Calculated properties

Mn2CuGa (space group P4/nmm), compare: mixture; RPBE against the same mixture; RPBE formation energy with respect to the mixture of competing phases: -11 meV/atom
ScPt2Al (space group Fm-3m), compare: mixture; RPBE against the same mixture; RPBE formation energy with respect to the mixture of competing phases: 62 meV/atom
marcasite LiO2, compare: mixture; RPBE against the same mixture; RPBE formation energy with respect to the mixture of competing phases: 67 meV/atom
RbLi4F5 (space group I41/amd), compare: mixture; RPBE against the same mixture; RPBE formation energy with respect to the mixture of competing phases: 33 meV/atom
Sc3CNF2 (space group P2_1/m), compare: mixture; RPBE against the same mixture; RPBE formation energy with respect to the mixture of competing phases: 14 meV/atom
TaOs3SiB (space group P-62m), compare: mixture; RPBE against the same mixture; RPBE formation energy with respect to the mixture of competing phases: 48 meV/atom
Ba3MoO6 (space group P21/c), compare: mixture; RPBE against the same mixture; RPBE formation energy with respect to the mixture of competing phases: 32 meV/atom
K2PtP2 (space group Cmcm), compare: mixture; RPBE against the same mixture; RPBE formation energy with respect to the mixture of competing phases: -6 meV/atom